DFT results

Formula, Space group, experimental value, Functional, Result
CuGePSe, #29, -, DFT (r2SCAN), volumetric mass density 5.04 g/cc; E_compound − E_competing phases 4 meV per atom; cohesive energy (E_coh) 3.64 eV/atom
B2 ScIr, #221, -, DFT (r2SCAN), volumetric mass density 11.88 g/cc; E_compound − E_competing phases -122 meV per atom; cohesive energy (E_coh) 6.70 eV/atom; density of states at the Fermi level 0.19 per eV per atom
Gd2MoO6, C2/c, -, DFT (r2SCAN), volumetric mass density 7.06 g/cc; E_compound − E_competing phases -51 meV per atom; cohesive energy (E_coh) 6.56 eV/atom
BaGa(BO₃)F₂, #176, -, DFT (r2SCAN), volumetric mass density 5.08 g/cc; E_compound − E_competing phases -17 meV per atom; cohesive energy (E_coh) 5.72 eV/atom
InSn₂Sb, #122, -, MS2, volumetric mass density 5.43 g/cc; density of states at the Fermi level 0.07 per eV per atom
SrCaCl₂F₂, #129, -, r²SCAN+rVV10, volumetric mass density 3.61 g/cc; E_compound − E_competing phases 11 meV per atom; cohesive energy (E_coh) 5.05 eV/atom
Cs₂TeS₄, #12, -, r²SCAN+rVV10, volumetric mass density 3.86 g/cc; E_compound − E_competing phases 3 meV per atom; cohesive energy (E_coh) 3.13 eV/atom
1T-ZrTe2, P-3m1, density 6.38 g/cm³, rev-vdW-DF2, volumetric mass density 6.43 g/cc; E_compound − E_competing phases -52 meV per atom; density of states at the Fermi level 0.33 per eV per atom
CuSbS, Pnma, -, DFT (r2SCAN), volumetric mass density 5.35 g/cc; E_compound − E_competing phases 39 meV per atom; cohesive energy (E_coh) 3.32 eV/atom
α-Cu₃V₂O₈, #2, "density 4.5 g/cm³ (mcbirneyite, calculated from X-ray cell)", r²SCAN+U, volumetric mass density 4.49 g/cc; E_compound − E_competing phases 7 meV per atom
Sc₃Ir₄In, #166, -, DFT (r2SCAN), volumetric mass density 12.79 g/cc; E_compound − E_competing phases -1 meV per atom; cohesive energy (E_coh) 6.29 eV/atom; density of states at the Fermi level 0.03 per eV per atom
AgZnAl, #11, -, DFT (r2SCAN), volumetric mass density 7.07 g/cc; E_compound − E_competing phases 26 meV per atom; cohesive energy (E_coh) 2.65 eV/atom; density of states at the Fermi level 0.12 per eV per atom
Fe₆GeB₂, #71, -, DFT (r2SCAN), volumetric mass density 7.63 g/cc; E_compound − E_competing phases 90 meV per atom; cohesive energy (E_coh) 5.01 eV/atom; density of states at the Fermi level 0.56 per eV per atom
Rb₂Rh₃Te₆, #12, -, rev-vdW-DF2, volumetric mass density 6.01 g/cc; E_compound − E_competing phases 40 meV per atom; density of states at the Fermi level 0.40 per eV per atom
Ba2YRuO6, Fm-3m, -, DFT (r2SCAN), volumetric mass density 6.39 g/cc; E_compound − E_competing phases -70 meV per atom; cohesive energy (E_coh) 5.91 eV/atom
Zn₂Sn₂As₃P, #5, -, DFT (r2SCAN), volumetric mass density 5.27 g/cc; E_compound − E_competing phases 2 meV per atom; cohesive energy (E_coh) 2.94 eV/atom